Calculated properties

Within HSE06, H interstitial near the Ge(111) interface with GeO2 (host a-GeO2, depth from interface 1: 1.5 Å, bonded neighbors: 1 O at q = +1, 1 O at q = -1) (remark: one site in one model; the H stays a proton, with its electrons on the stack's own atoms; this method missed its lab check) is found to have an E_t − E_v (0/-1), a-GeO2 of 3.95 eV and an E_C − E_t (0/-1, a-GeO2) of 1.23 eV.